DFT-PBEsol run on K3NiO2 (P42/mnm), (100) surface, 12.0 Å film finished: work function = 2.10 eV
r²SCAN-L run on V4Mo(0001) surface (R-3m), 13.0 Å slab finished: work function = 3.79 eV